First-principles data

crystal & system & functional & remark & ion-clamped dielectric constant perpendicular to c & ε_zz^∞ (z ∥ c) \\
\hline
wurtzite-type AlN with zinc substituted on 8.33% and tin on 8.33% of the cation sites & fully relaxed, single Al40Zn4Sn4N48 SQS & r2SCAN+rVV10 & this method missed its lab check & 4.56 & 4.83 \\
wurtzite GaN with Ca on 4.17% of the cation sites and Zr on 4.17% of the cation sites & stress-free, one quasi-random Ga44Ca2Zr2N48 cell & hybrid DFT (HSE06) & the same calculation in r2SCAN+rVV10 missed its lab check & 5.21 & 5.36 \\
wurtzite-type AlN with calcium substituted on 8.33% and hafnium on 8.33% of the cation sites & (0001) film, biaxial strain ε = -3%, one quasi-random cation arrangement in an Al40Ca4Hf4N48 cell & DFT (LDA) & the same calculation in r2SCAN+rVV10 missed its lab check & 4.94 & 5.22 \\
wurtzite-type Al0.75Sc0.25N with lanthanum substituted on 8.33% of the cation sites & (0001) film, biaxial strain ε = 0%, one quasi-random cation arrangement in an Al32Sc12La4N48 cell & DFT (r2SCAN) & the same calculation in r2SCAN+rVV10 missed its lab check & 5.26 & 5.39 \\
wurtzite-type AlN with magnesium substituted on 8.33% and silicon on 8.33% of the cation sites & fully relaxed, single Al40Mg4Si4N48 SQS & DFT (LDA) & the same calculation in r2SCAN+rVV10 missed its lab check & 4.48 & 4.72 \\
wurtzite-type Al0.75Sc0.25N with boron substituted on 4.17% of the cation sites & fully relaxed, single Al34Sc12B2N48 SQS & r2SCAN+rVV10 & this method missed its lab check & 4.86 & 5.09 \\
wurtzite-type AlN with calcium substituted on 16.7% and hafnium on 16.7% of the cation sites & (0001) film, biaxial strain ε = +2%, one quasi-random cation arrangement in an Al32Ca8Hf8N48 cell & r2SCAN+rVV10 & this method missed its lab check & 4.98 & 5.17 \\
wurtzite-type Al0.83Sc0.17N with gallium substituted on 8.33% of the cation sites & fully relaxed, single Al36Sc8Ga4N48 SQS & hybrid DFT (HSE06) & the same calculation in r2SCAN+rVV10 missed its lab check & 4.52 & 4.71 \\
wurtzite-type AlN with magnesium substituted on 8.33% and hafnium on 8.33% of the cation sites & fully relaxed, single Al40Mg4Hf4N48 SQS & r2SCAN+rVV10 & this method missed its lab check & 4.49 & 4.74 \\
wurtzite-type Al0.75Sc0.25N with gadolinium substituted on 8.33% of the cation sites & fully relaxed, single Al32Sc12Gd4N48 SQS & DFT (LDA) & the same calculation in r2SCAN+rVV10 missed its lab check & 5.52 & 5.74 \\
wurtzite-type GaN with beryllium substituted on 12.5% and titanium on 12.5% of the cation sites & fully relaxed, single Ga36Be6Ti6N48 SQS & r2SCAN+rVV10 & this method missed its lab check & 5.81 & 6.08 \\
wurtzite-type AlN with magnesium substituted on 8.33% and titanium on 8.33% of the cation sites & (0001) film, biaxial strain ε = 0%, one quasi-random cation arrangement in an Al40Mg4Ti4N48 cell & DFT (r2SCAN) & the same calculation in r2SCAN+rVV10 missed its lab check & 4.56 & 4.88 \\
Zn0.67Mg0.33O (wurtzite), Sn content 2.08% of cation sites, compensating cation vacancies 2.08% of cation sites & fully relaxed, single Zn30Mg16SnO48 SQS & r2SCAN+rVV10 & this method missed its lab check & 3.67 & 3.76 \\
wurtzite AlN with Ca on 16.7% of the cation sites and Ti on 16.7% of the cation sites & (0001) film at 0% biaxial strain, one quasi-random Al32Ca8Ti8N48 cell & DFT (PBEsol) & the same calculation in r2SCAN+rVV10 missed its lab check & 5.66 & 5.90 \\
Hf,C-codoped wurtzite Al0.75Sc0.25N with 2.08% of the cation sites occupied by Hf and 2.08% of the anion sites by C & fully relaxed, single Al35Sc12HfCN47 SQS & DFT (PBEsol) & the same calculation in r2SCAN+rVV10 missed its lab check & 5.33 & 5.68 \\
wurtzite ZnO with Si on 2.08% of the cation sites and compensating vacancies on 2.08% of the cation sites & stress-free, one quasi-random Zn46SiO48 cell & hybrid DFT (HSE06) & the same calculation in r2SCAN+rVV10 missed its lab check & 3.65 & 3.71 \\